{"formula": "amorphous InGaZnO_x (In/Ga/Zn molar ratio 3/2/1)", "case": "O atom (bonded to 2 Ga and 1 Zn at 1.82 to 1.98 Å), pristine, quenched model 6", "xc": "DFT-r2SCAN", "remark": "such values missed their lab check; a learned potential made the glass", "¹⁷O C_Q [MHz]": 5.02, "EFG asymmetry parameter η": 0.52}
{"formula": "amorphous InGaZnO_x (In/Ga/Zn molar ratio 1/4/1)", "case": "O atom (bonded to 3 Ga at 1.84 to 1.95 Å), pristine, quenched model 3", "xc": "DFT-r2SCAN", "remark": "such values missed their lab check; a learned potential made the glass", "¹⁷O C_Q [MHz]": 4.54, "EFG asymmetry parameter η": 0.30}